Calculated properties

According to rSCAN, an ultrathin sheet of Hf3TiSe4Te4 has a density of states within about 0.2 eV of the Fermi energy of 0.176 states/eV per atom.